[DFT (r2SCAN)] rhombohedral RbNaPb2O3 (rubidium sodium lead oxide) (R32, #155): magnetization M = 0.00 μB per atom
[r2SCAN+rVV10] Ba2NF (R-3m): magnetization M = 0.00 μB per atom
[r2SCAN+rVV10] tetragonal Sr2GaNbO6 (strontium gallium niobium oxide) (I4/m, #87): magnetization M = 0.00 μB per atom
[DFT (r2SCAN)] MgHgZn (P63/mmc): magnetization M = 0.00 μB per atom
[r2SCAN+rVV10] tetragonal Ba2CuN2 (barium copper nitride) (I4/mmm, #139): magnetization M = 0.20 μB per atom
[DFT (r2SCAN)] cubic Cu-Al compound CuAl (Pm-3m, #221): magnetization M = 0.00 μB per atom
[DFT (r2SCAN)] trigonal LiPbGaF6 (lithium lead gallium fluoride) (P-31c, #163): magnetization M = 0.00 μB per atom
[hybrid DFT (HSE06)] rhombohedral potassium lutetium sulfide (R-3m, #166): magnetization M = 0.00 μB per atom
[DFT (r2SCAN)] tetragonal Na2CoH5 (sodium cobalt hydride) (P4/mmm, #123): magnetization M = 0.00 μB per atom
[DFT (r2SCAN)] cubic Sc3AgN (scandium silver nitride) (Pm-3m, #221): magnetization M = 0.23 μB per atom
[DFT (r2SCAN)] tetragonal ordered Hf0.5Ti0.5O2 (I-4m2, #119): magnetization M = 0.00 μB per atom
[DFT (r2SCAN)] rhombohedral indium(II) telluride (R-3m, #166): magnetization M = 0.00 μB per atom